Calculated properties

According to DD-PBE0 on r2SCAN geometries, an extra Al atom in amorphous HfSiO4 (Fermi level at mid-gap) (remark: not checked against measurements; a learned potential made the glass) has a most stable charge state of 3 e.
According to r²SCAN, a Ga atom (bonded to 4 O at 1.83 to 1.94 Å) in InGaZnO4 in the amorphous state (pristine structure from quench run 5) (remark: such values missed their lab check; a learned potential made the glass) has a ⁷¹Ga quadrupolar coupling constant C_Q of 19.2 MHz and an EFG asymmetry parameter η of 0.50.
According to r2SCAN on HSE06 geometries, Fe substituting for Si (Fe_Si) in sinoite (Si2N2O) (charge -2, spin 2, about C1 symmetry, nucleus: O with 1 Si at 1.56 Å and 1 Fe at 1.88 Å, 1.88 Å from the atom with the most spin) has a nuclear quadrupole coupling constant of ¹⁷O of -2.16 MHz and a Voronoi spin population of the atom of 0.110 electrons.
According to PBEsol ΔSCF on r2SCAN+rVV10 geometries, a C atom (bonded to H and 2 C; C-C 1.38 to 1.40 Å; one of 2 alike) of gaseous benzaldehyde (gas phase, single molecule) has a C 1s ionization potential (IP, relative to vacuum, aligned to one experimental line) of 290.72 eV and a C 1s chemical shift referenced to the carbon atom bonded to 4 H in the free CH4 molecule of -0.12 eV.
At the r2SCAN on r2SCAN+rVV10 geometries level, an N atom (bonded to 2 C and Si) of intact adsorbed SiMe2(NMe2)2 on pristine C54 TiSi2(001) (adsorbate coverage of 0.64 per nm²) (remark: the thin slab distorts; the surface is metastable, as it has a lower form) shows a ground-state QTAIM charge of N of -1.56 e.
According to r2SCAN ΔSCF on r2SCAN+rVV10 geometries, an I atom (bonded to Si; one of 3 alike) of intact adsorbed SiI4 on bare Si(100), with buckled dimers (p(2×2)) (coverage 0.85 per nm²) (remark: its lab check passed, but had no case like this; at best metastable, as a reacted form is lower; less sure, as electrons probably drifted into a level that the hole pulls down) has an EB(I 3d5/2) (adsorbate-free surface E_vac = 0, calibrated to one experimental line) of 625.31 eV.
At the r2SCAN ΔSCF on r2SCAN+rVV10 geometries level, a Si atom (in Cl2HSi; bonded to H and 2 Cl, and to O of the surface) of reacted SiHCl3 (split into Cl2HSi (on Al and O) and Cl (on Al)) on clean α-Al2O3(0001) (adsorbate coverage of 0.73 per nm²) (remark: not checked against measurements; other products may be lower) shows an EB(Si 2p3/2) − EB(Si 2p3/2 of gaseous SiHCl3, site bonded to H and 3 Cl) of -1.07 eV, an initial-state part of the Si 2p3/2 shift (relative to Si bonded to H and 3 Cl in gaseous SiHCl3) of -0.15 eV and a final-state (screening) part of the Si 2p3/2 shift (relative to Si bonded to H and 3 Cl in gaseous SiHCl3) of -0.92 eV.
According to r2SCAN+rVV10, NH3 adsorbed on a full inhibitor layer of acetic acid (bound by AcOH → C2H3O2* + ½ H2; 7.6 per nm²) on clean (0001) surface of ruthenium (lateral cell area: 1.57 nm²) (remark: this method missed its lab check on layers' densities and losses; includes a rearrangement of the surface) has a non-dissociative adsorption energy (negative if bound) of -0.65 eV.
At the ωB97M-V/SMD//B3LYP-D4 with no outer waters level, the aqueous conversion of [Bi(C2H5O7P2)(OH)(H2O)4]⁻ (distorted pentagonal bipyramidal, singlet, ligand bound by 2 phosphoryl O, protonated at alcohol O and phosphoryl O) to [Bi(C2H5O7P2)(OH)(H2O)2]⁻ (octahedral, singlet, ligand bound by 1 alcohol OH and 2 phosphoryl O, protonated at coordinated alcohol O and phosphoryl O) (balanced by liquid water; ligand, in any protonation state: 1-hydroxyethane-1,1-diphosphonate) (remark: not checked against measurements) shows a standard ΔG at 25 °C of 1.0 kJ mol⁻¹.
According to r²SCAN, Pd substituting for Zn (Pd_Zn) in ZnO (N↑ − N↓ equivalent to 2 μB at q = 0 and 1 μB at q = -1) (remark: one charge would lose its carrier to a band; such barriers missed their lab check, and real ones can be far lower) has a classical electron trapping barrier from configuration-coordinate potential energy curves, defect charge 0 before capture of 0.43 eV.
According to HSE06 on r2SCAN geometries, an O atom (bonded to 1 Ga and 2 Zn; 3.26 Å from the defect) at interstitial H (charge +1; as a hydroxyl; nearest metals Zn at 2.5 Å, In at 2.7 Å, In at 2.8 Å, In at 3.2 Å and In at 3.2 Å) in amorphous In-Ga-Zn-O (In:Ga:Zn = 2:1:1) (remark: such values missed their lab check; a learned potential made the glass) has a ¹⁷O quadrupole coupling constant (C_Q) of 5.47 MHz.
At the scalar-relativistic r2SCAN level, the Ne + Pd system (two neutral atoms in free space) (lowest electronic state found, head-on collision, vs. center-of-mass energy) (remark: not checked against measurements) shows a closest-approach distance at 1000 eV of 0.4846 Å and a closest-approach distance at 3000 eV of 0.3177 Å.
According to PBEsol on HSE06 geometries, Sc on Si's site in α-quartz SiO2 (space group P3221) (charge 0, spin 1/2, about C1 symmetry, nucleus: Si with 4 O at 1.60 to 1.63 Å, 3.47 Å from the atom with the most spin) (remark: HSE06, which gave the structure, may spread the hole too far) has a Voronoi spin population of the atom of 0.000 electrons.
At the HSE06 ΔSCF on r2SCAN+rVV10 geometries level, a surface Hf atom (bonded to 6 O and H; 1.9 Å below the adsorbate-free surface's top heavy atom; one of 2 alike) beside reacted B2H6 (rearranged) on hydroxylated monoclinic HfO2(-111), with 2.3 terminal OH and 2.3 bridging OH per nm² (coverage 0.76 per nm²) (remark: its lab check passed, but had no case like this; its calibration, in a metal, may not carry over; other products may be lower; less sure for a transition metal in a compound) shows an EB(Hf 4f7/2) (adsorbate-free surface E_vac = 0, calibrated to one experimental line) of 21.40 eV.
At the r2SCAN+rVV10//rev-vdW-DF2 level, the bond scission of adsorbed MoOCl that gives MoO* and Cl* on molybdenum (110) (remark: the same calculation in rev-vdW-DF2 missed its lab check) shows an Ea from the adsorbed reactant of 0.39 eV.
At the rev-vdW-DF2 level, solid Zr(C13H14)(OMe)(Me) (C13H14 has SMILES CC(C)(c1ccc[cH-]1)c1ccc[cH-]1) (molecular crystal, space group P21/c, Z = 4 in the primitive cell) shows a mean r(Zr–O) of 1.951 Å, a mean r(Zr–C) of 2.514 Å, a min. intermol. H-H dist. of 2.04 Å, a minimum intermolecular C–H distance of 2.73 Å and a minimum intermolecular O–H distance of 2.53 Å.
At the ωB97M-V//r2SCAN+rVV10 level, the reaction N-H* + Ru(tmm)(CO)3 → N-Ru(CO)3(tmm·H)* (Ru(tmm)(CO)3 = tricarbonyl(trimethylenemethane)ruthenium) at a full inhibitor layer of benzotriazole (bound by benzotriazole + NH2* → C6H4N3* + NH3; 3.4 per nm²), less one molecule per cell, on amorphous Si3N4 with 4.3 NH2 and 4.3 NH per 100 Å² of surface (lateral cell area: 1.16 nm²) (remark: not checked against measurements; its edge-sharing tetrahedra may be unusually reactive; one patch of a glass that a learned potential made; the slab has a lower form) shows a ΔE_rxn (separated reactants → adsorbed products) of 0.22 eV.
At the binary-encounter-Bethe (BEB) theory on Hartree-Fock orbitals with an ωB97M-V threshold level, gaseous InOF (name: fluorooxoindium) (remark: not checked against measurements) shows a Maxwell-averaged electron ionisation rate coefficient ⟨σv⟩ at Te = 2 eV of 1.9e-16 m³/s, a Maxwell-averaged electron ionisation rate coefficient ⟨σv⟩ at Te = 3 eV of 1.4e-15 m³/s, a Maxwell-averaged electron ionisation rate coefficient ⟨σv⟩ at Te = 5 eV of 8.6e-15 m³/s and a Maxwell-averaged electron ionisation rate coefficient ⟨σv⟩ at Te = 10 eV of 4.3e-14 m³/s.
At the HSE06 on r2SCAN geometries level, Co diffusion via vacancies in MoC (space group P-6m2) (substitutional on the C site, paired with V_C) (remark: not checked against measurements; activation energies built on it missed their lab check) shows an upper limit of the migration energy within the (001) plane of 2.66 eV.
According to B3LYP-D4/C-PCM, the second transition state in the aqueous cleavage of the Si-O bond of Si(OSiH3)(OH)2-OSiH3 (a cluster model of SiO2) by water (helped by acetic acid) (3 further explicit waters, etchant at 1 mol/L, associative path; at this point: H transfer) has a distance between the central Si and the leaving O of 1.729 Å and a magnitude of the imaginary wavenumber of 675 cm⁻¹.
At the B2GP-PLYP-D3(BJ)//ωB97X-D3(BJ) level, gaseous WOS (name: oxosulfidotungsten) (remark: not checked against measurements; a ground state's spin is unsure) shows an EA_vert of 2.00 eV and an electron affinity (adiabatic) of 2.07 eV.
At the rev-vdW-DF2 level, HMe-amd adsorbed on Ni/Si-terminated NiSi(111) (HMe-amd: N,N'-dimethylacetamidine) shows a ΔZPVE on adsorption of 0.07 eV, a net atoms-in-molecules (AIM) charge of the adsorbate of -1.35 e, an adsorption-induced work function shift Δφ for a surface area of 1.16 nm² per adsorbate of -1.17 eV and a highest-frequency harmonic mode of the adsorbate of 3232 cm⁻¹.
At the ωB97M-V//ωB97X-D3(BJ) level, the gas-phase EI fragmentation pathway ZrCl2Br2 + e⁻ → ZrCl2Br + Br⁺ + 2e⁻ (remark: not checked against measurements) shows a thermodynamic threshold energy at 0 K of 15.79 eV.
According to PBE0-D3(BJ)//ωB97X-D3(BJ), the exchange reaction MoO2Br2(g) + Zn(C2H5)2(g) → MoO2(C2H5)Br(g) + Zn(C2H5)Br(g) (remark: not checked against measurements) has a Δ‡H at 298 K (singlet PES, referenced to separated reactants) of 0.4 kJ mol⁻¹.
According to B2GP-PLYP-D3(BJ)//ωB97X-D3(BJ), gaseous NEt2 (name: diethylaminyl radical) (remark: not checked against measurements) has an IP_vert of 9.31 eV, an adiabatic ionization energy (rearranged cation) of 5.07 eV, an EA_vert of 0.49 eV and a first VDE of the corresponding monoanion of 0.78 eV.
At the HSE06-D3(BJ) on r2SCAN+rVV10 geometries level, a single PtSe2 sheet on a polar monolayer Ga2S3 substrate of the α-In2Se3 structure type (PtSe2 (1×1) on the four-coordinate face of the polar monolayer (1×1), the latter strained to match and polarized toward the interface) (remark: not checked against measurements) shows an electrostatic potential difference (top vacuum minus bottom vacuum) of 1.437 V.
According to r²SCAN, a Zn atom (bonded to 4 O; 3.91 Å from the defect) at an O vacancy holding one H (charge +1; as H on metal; the missing O was bonded to 1 In, 1 Ga and 2 Zn; nearest metals Zn at 1.9 Å, Ga at 1.9 Å, In at 2.2 Å, Zn at 2.4 Å and In at 3.4 Å) in amorphous In-Ga-Zn-O (In:Ga:Zn = 1:1:2) (remark: not checked against measurements; a learned potential made the glass; without the cell's charged background, about 0.2 eV higher per unit of positive charge; with the core hole its sign may differ) has an initial-state Zn 1s core-level binding energy shift relative to the Zn average in the defect-free film of 0.17 eV and an initial-state Zn 1s core-level binding energy shift relative to the same atom in the defect-free structure of 0.04 eV.
At the optB86b-vdW on r2SCAN geometries level, Zn substituting for Cu (Zn_Cu) in CuAl2 (space group I4/mcm) (remark: not checked against measurements) shows a dissolution energy of Zn with elemental bulk Zn and Cu as reference states of 0.54 eV.
At the scalar-relativistic PBE0 level, the Cs + Hf system (two neutral atoms in free space) (lowest electronic state found, head-on collision, vs. center-of-mass energy) (remark: not checked against measurements) shows a closest-approach distance at 300 eV of 1.009 Å, a closest-approach distance at 1000 eV of 0.749 Å and a closest-approach distance at 3000 eV of 0.552 Å.
At the optB88-vdW//r2SCAN+rVV10 level, the reaction Ta(NtBu)(NMe2)3 → Ta(NtBu)(NMe2)2* + NMe2* (Ta(NtBu)(NMe2)3 = (tert-butylimido)tris(dimethylamido)tantalum) on clean (110) surface of tungsten (lateral cell area: 1.13 nm²) (remark: not checked against measurements) shows a ΔE_rxn (separated reactants → adsorbed products) of -4.26 eV.
According to PBEsol on HSE06 geometries, the Mg-vacancy pair (Mg_Si–V_C) in 4H-SiC (4H polytype, charge -1, spin 1/2, on the hexagonal site of C and the quasi-cubic site of Si, about Cs symmetry, nucleus: Mg with 3 C at 2.09 to 2.12 Å, part of the defect, 3.0 Å from the atom with the most spin) has a CQ(²⁵Mg) of 16.2 MHz and a Voronoi spin population of the atom of 0.032 electrons.
At the PBEsol on rescaled r2SCAN geometries level, a free-standing 1.76 nm thick (001) film of TaAs (space group I41md) (12 atomic layers, unlike faces with the top one Ta-terminated) shows a max. site magnetic moment of 0.51 Bohr magnetons, a lowest site magnetic moment (largest moment taken as positive) of 0.00 Bohr magnetons and a signed sum of atomic magnetic moments in the 12-atom cell of 0.55 Bohr magnetons.